Simulation summary

Sr₄BaN₂Se₂ in C2/m | PBEsol (remark: without LO-TO splitting) | top optical phonon: 375 cm-1
SrHfO₃ (strontium hafnium oxide) in Cmcm, +3% biaxial strain in the (010) plane | r2SCAN | energy relative to the unstrained cell: 22.88 meV/atom | mean in-plane stress, positive in tension: 8.872 GPa
B₂AlInPAs₃ in Cm | SevenNet-0 (machine-learned potential) | energy of formation: 0.0 eV/atom
GaAl₃Ca₆As₈ in P1 | r2SCAN | density: 3.775 g/cm³ | mean distance to the nearest neighbour: 2.608 Å | lattice constant a: 6.636 Å | lattice constant b: 8.225 Å | lattice constant c: 8.235 Å | mean distance from Al to its 4 nearest neighbours: 2.469 Å
Zn₂Mg₂Cs₄As₃P in Fmm2 | PET-MAD-S 1.6 (machine-learned potential) (remark: without LO-TO splitting) | top optical phonon: 299 cm-1
ZnNiLa₂Si₂ in Pmm2 | r2SCAN+rVV10 | energy of formation: -0.7 eV/atom
Cd₆S₃Se₂Te in P3m1 | r2SCAN | lowest optical phonon at the zone centre (negative if imaginary): 20.42 cm⁻¹
PdAuCa₂ in Fm3̄m | HSE06 | volume: 23 Å³/atom
AuSr₂ in Pnnm, +2.4% biaxial strain in the (010) plane | LDA | density of states within about 0.2 eV of the Fermi level: 0.574 states/eV per atom | energy relative to the unstrained cell: 3.734 meV/atom | mean in-plane stress, positive in tension: 0.643 GPa
Ta₂HfGe₂Si₄ in C222 | HSE06 | density of states within about 0.2 eV of the Fermi level: 0.167 states/eV per atom
SnIn₂Ag in P4mm | PET-OMat-S (machine-learned potential) (remark: without LO-TO splitting) | top optical phonon: 109 cm-1
Mo2RuNi in Pmm2 | MACE-MPA-0 (machine-learned potential) | elastic Debye temperature: 360.1 K